Computed values

Crystal, Case, Functional, Remark, Energy relative to the P3m1 phase [meV atom⁻¹]
6H-silicon carbide, P63mc starting geometry, r²SCAN, doubtful: it includes the strain energy of another functional's geometry, -0.26